Sr2Au6Sn in Fm-3m / PET-MAD-S 1.6 (machine-learned potential) (remark: without LO-TO splitting) / highest zone-center phonon frequency 159 cm⁻¹
SrGa2 in #191 / PBEsol / bulk modulus 47 GPa
BaPbI in R-3m / r2SCAN+D3(BJ) / formation energy -1.44 eV per atom
Nb3RhCo4Ir4 in P2/m / PET-OMat-S (machine-learned potential) / volume 13.9 Å³ per atom
scheelite-type CaMoO4 in I41/a, -2% biaxial strain in the (001) plane / PBEsol / strain normal to the (001) plane 1.657 %
Pt5PdCo6 in #71, +0.8% equibiaxial strain in (001) / PET-OMat-S (machine-learned potential) / volume 13.5 Å³ per atom
HgMg2SeTe2 in C222 / r²SCAN / volume 28.4 Å³ per atom
LiTaF6 in P42/mcm / HSE06 / elastic constant C13 13.38 GPa / elastic constant C33 51.31 GPa / elastic constant C44 3.75 GPa / Poisson's ratio (Hill average) 0.389 / longitudinal speed of sound in a polycrystal 2.809 km/s / transverse speed of sound in a polycrystal 1.197 km/s
AlMoCo10 in #148 / PBEsol+DMFT / largest lasting moment of a d shell in the paramagnet 0.591 μB / largest instantaneous moment of a d shell 1.756 μB / mass enhancement of the quasiparticles 1.746
WAs in Cmcm / HISS / density of states within about 0.4 eV of the Fermi level 0.359 states/eV per atom
NiAs-type CrS in P63/mmc, on the lattice of TiS / MS-PBEl / net magnetic moment 1.70 μB per atom
CdZn5SSe5 in #156, -2.4% [11-20] uniaxial strain / r2SCAN0 / calculated band gap 3.22 eV